* orthorhombic ScIn2 [Cmmm, No. 65]: r2SCAN meta-GGA compression modulus 68 GPa
* orthorhombic Pd4Si [Cmmm, No. 65]: r2SCAN meta-GGA shear modulus 57 GPa, elastic modulus (E) 154 GPa; vs experimental value: Pd4Si (amorphous): shear modulus 35.5 GPa (293 K), Young's modulus 87 GPa
* tetragonal Rb5AuI4 [I4/mmm, No. 139], temperature: 300, bands: hse06, carriers: holes, doping: 19: perturbation theory (r2SCAN) ε∞ used in AMSET 2.9
* tetragonal Ga2BiAs [I-42d, No. 122]: HSE06+D3 total magnetic moment per atom 0.00 Bohr magnetons per atom
* (21-31)-oriented hexagonal MoNiP surface [P-62m, No. 189], spin polarization neglected: r2SCAN meta-GGA specific surface energy 2.05 J m-2
* tetragonal AgZn2AlS4 [I-42m, No. 121], temperature: 300, mass of: Zn, mass: 200.6: Boltzmann equation in the hybrid HSE06, with Zn's mass set to 200.6 average κL at 300 K (HSE06 BTE, one element's mass modified) 5.13 W m⁻¹ K⁻¹, lattice thermal conductivity along the most conductive direction at 300 K from the Boltzmann transport equation (HSE06, atomic mass of one element changed) 5.54 W m⁻¹ K⁻¹, lowest directional κL at 300 K from the HSE06 phonon Boltzmann transport equation with one element's mass modified 4.31 W m⁻¹ K⁻¹, κph along the most conductive direction divided by κph along the least conductive at 300 K (Peierls–Boltzmann equation, HSE06, one element's mass artificially changed) 1.29, average κL without isotope scattering at 300 K (HSE06 BTE, one element's mass modified) 5.28 W m⁻¹ K⁻¹, average fractional linewidth Γ/ω at T = 300 K from the HSE06 phonon BTE with a fictitious mass for one atomic species 1.94 %
* LiZn2GaS4 [I-42m], (102) surface: r2SCAN meta-GGA specific surface energy 0.58 J m-2
* LaCuSe2 [P21/c]: r2SCAN meta-GGA r2SCAN electronic dielectric constant 9.28
* tetragonal AgCd2InS4 [I-42m, No. 121]: r2SCAN meta-GGA volume 25.0 Å³ per atom
* orthorhombic Be2PN3 [Cmc21, No. 36]: Slack's formula on r2SCAN's elastic constants κ_lat at 300 K from Slack's equation 95.9 W m⁻¹ K⁻¹
* cubic antiperovskite Mg3AsN: r2SCAN+rVV10 ρ 3.64 g/cm³, ΔE vs. competing phases -49 meV/atom, cohesive energy per atom 3.58 eV atom⁻¹
* NaBiO3 [Pnma]: G0W0 with spin-orbit coupling calculated bandgap energy 1.57 eV; vs experimental value: NaBiO3 (R-3): band gap 2.53 eV